Calculated properties

GeSi$_5$ (Pmma, no. 51), uniaxially strained by -0.8% along [010] / GFN1-xTB (tight binding) / directionally averaged hole effective mass (harmonic mean) 0.281 m₀ / ΔE vs. the undeformed cell 0.542 meV per atom / uniaxial tensile stress (negative in compression) -0.970 GPa
yttrium bismuth aluminum oxide YBiAl$_2$O$_6$ (P$\bar{3}$m1, no. 164) / r²SCAN / directionally averaged hole effective mass (harmonic mean) 1.519 m₀
ordered Ge$_{2.5}$Si$_{0.5}$N$_4$ (R$\bar{3}$m, no. 166), (0001) biaxial strain, ε = +1.5% / GGA-PBE / directionally averaged hole effective mass (harmonic mean) 0.780 m₀ / ΔE vs. the undeformed cell 7.200 meV per atom / half-trace of the in-plane stress tensor (compression negative) 7.878 GPa
tantalum niobium oxide TaNbO$_5$ (I4mm, no. 107), pressurized to 8 GPa / WC (remark: doubtful) / directionally averaged hole effective mass (harmonic mean) 1.454 m₀
NZP-type Ti$_4$CaP$_6$O$_{24}$, uniaxially strained by +0.75% along [0001] / GGA-PBEsol (remark: doubtful) / directionally averaged hole effective mass (harmonic mean) 6.155 m₀
ordered Li$_2$Si$_{0.5}$Ge$_{0.5}$O$_3$ (Cm, no. 8), uniaxially strained by +1.2% along [001] / GLLB-SC (remark: doubtful: the differences between the cells may be largely numerical noise or rounding) / directionally averaged hole effective mass (harmonic mean) 3.140 m₀
TiAsCl (P3m1, no. 156) / PBE+D3(BJ) / directionally averaged hole effective mass (harmonic mean) 1.665 m₀ / arithmetic mean of the Voigt and Reuss shear moduli 24.77 GPa / isotropic Young's modulus in the Voigt–Reuss–Hill (VRH) scheme 60.62 GPa / c$_{11}$ 106.1 GPa / c$_{12}$ 24.69 GPa
trirutile-type Ta$_2$MgO$_6$, +1.6% strain along [001], no Poisson relaxation / GGA-PBEsol / directionally averaged hole effective mass (harmonic mean) 1.944 m₀ / ΔE vs. the undeformed cell 3.233 meV per atom / uniaxial tensile stress (negative in compression) 6.057 GPa
wurtzite MgTe, (0001) biaxial strain, ε = +0.5% / GGA-PBEsol / directionally averaged hole effective mass (harmonic mean) 0.439 m₀
ordered In$_{0.125}$Ga$_{0.875}$P$_{0.625}$As$_{0.375}$ (Cm, no. 8), uniaxially strained by -1% along [010] / GGA-PBE / directionally averaged hole effective mass (harmonic mean) 0.129 m₀ / ΔE vs. the undeformed cell 0.877 meV per atom / uniaxial tensile stress (negative in compression) -1.160 GPa
ordered Mg$_{0.4}$Cd$_{0.2}$Zn$_{0.4}$Se (Imm2, no. 44) / vdW-DF-C09 / directionally averaged hole effective mass (harmonic mean) 0.393 m₀
ScGe$_2$SbTe$_5$ (P3m1, no. 156) / rVV10 / directionally averaged hole effective mass (harmonic mean) 0.167 m₀